| Crystal | Symmetry | Case | Functional | Result |
|---|---|---|---|---|
| Hf2Nb2CrN5 | I4/mmm | +2.4% biaxial strain in the (001) plane | DFT-PBE | density of states within about 0.2 eV of the Fermi level 0.423 states/eV per atom; spin polarisation near the Fermi level 1.01 %; largest spin moment on one atom 2.244 μB |
| SnSi3 | Pmn21 | - | DFT-PBE | volume 23.8 Å³/atom |
| CePbGa2O6 | R32, no. 155 | uniaxial strain ∥ [0001]: -1.5% | DFT-PBE | energy relative to the unstrained cell 1.889 meV/atom; uniaxial stress, positive in tension -3.058 GPa |
| Ni7Ge2Si2 | P3m1, no. 156 | under an applied pressure of 4 GPa | PET-OMat-S (machine-learned potential) | volume 11.8 Å³/atom |